formula  space group  case  measured  method  remark  result
carbon  -  P on a lattice site (P_C) in a sheet, 5.56% P-doped  -  PBE+D3  doubtful  ionization potential 4.60 eV
nickel monoaluminide  C2/m  -  NiAl (Pm-3m): formation enthalpy = -118.4 kJ/mol  vdW-DF-C09  doubtful: it includes the strain energy of another functional's geometry  heat of formation -0.43 eV per atom